Formula & Symmetry & Case & Method & Remark & Result \\
\hline
AgCu5Zn4 & P4/mmm & (101) surface, 5.7 Å film & GGA-PBEsol & - & calculated E$_{g}$ 0.00 eV \\
VSiC$_{2}$ & P3m1 & Ga$_\text{Si}$ (site 2 of 3), 1 out of 12 & r²SCAN+D3(BJ)+SOC & - & density of states within about 0.4 eV of the Fermi energy 0.362 states/eV per atom \\
AcCN$_{2}$F(010) & P2$_{1}$/m & 12.3 Å thin film & HISS & - & calculated E$_{g}$ 4.70 eV \\
ordered HfPtSe$_{2.5}$Te$_{1.5}$ & Pm & As$_\text{Se}$ (site 3 of 5), 1 out of 10 & rVV10 & - & density of states within about 0.4 eV of the Fermi energy 0.278 states/eV per atom \\
Sc2In3N5 & R3m & (11-20) surface, 7.0 Å film & LDA & - & ionization energy 4.82 eV \\
L12 UIn$_{3}$ & - & Ga$_\text{In}$, 1 out of 24 & HSE06 & doubtful: it includes the strain energy of another functional's geometry & ΔE$_{sub}$ 0.02 eV \\
intermetallic Ti$_{2}$Ta$_{4}$Nb & P$\bar{1}$ & - & HSE06 & doubtful: it includes the strain energy of another functional's geometry & E$_{form}$ 0.04 eV/atom \\
intermetallic TaCu(100) & P4/nmm & 11.1 Å thin film & GGA-PBEsol & - & electron work function 4.30 eV \\
YNiP (yttrium nickel phosphide) & P6$_{3}$/mmc & - & PBEsol+DMFT & - & maximum long-time d-shell magnetic moment in the paramagnetic phase 0.039 μ_B; max. d-shell μ$_{inst}$ 0.981 μ_B \\
intermetallic Ti$_{4}$CrGa$_{3}$ & I4/mmm & - & HSE06 & doubtful: it includes the strain energy of another functional's geometry & E$_{form}$ -0.29 eV/atom \\
ordered GaP$_{0.4}$As$_{0.4}$Sb$_{0.2}$(100) & C2 & 8.9 Å thin film & HISS & - & calculated E$_{g}$ 1.37 eV \\
LaAg6Al6 & C2/m & neutral Al vacancy (site 2 of 2), 26-atom cell & r²SCAN & - & density of states within about 0.4 eV of the Fermi energy 0.319 states/eV per atom \\
MoVS$_{3}$Se & Pmm2 & Cu$_\text{i}^{0}$, 24 atoms per supercell, pure elements as reference & HSE06+D3(BJ) & doubtful: it includes the strain energy of another functional's geometry & formation enthalpy -0.85 eV \\
intermetallic Zr$_{2}$Pt$_{2}$Ga(100) & C2/c & 13.3 Å thin film & GGA-PBEsol & - & electron work function 3.92 eV \\
intermetallic ScIrAu$_{2}$ & P4/mmm & - & LDA & - & density of states within about 0.4 eV of the Fermi energy 0.197 states/eV per atom \\
SrRuIrO$_{6}$ (strontium ruthenium iridium oxide) & P312 & F$_\text{i}^{0}$, 27 atoms per supercell, pure elements as reference & SevenNet-l3i5 (machine-learned potential) & - & formation enthalpy -1.06 eV \\